Calculated properties

According to PBE, Hf3Ti3C4 in P3m1, No. 156 (remark: doubtful) has a density of states N(E) averaged over approximately EF ± 0.2 eV of 0.268 states/eV per atom. At the LDA level, SnGe2O6 in C222, No. 21 shows a calculated min. direct gap of 2.620 eV. According to HSE06, Ge3SiO8 in Immm, No. 71 has a calculated band gap of 3.85 eV. According to PBEsol, Rb6ClBr5 in C2/m (+1% biaxial strain in the (100) plane) (remark: doubtful) has an orientationally averaged effective hole mass (harmonic average) of 1.111 mₑ.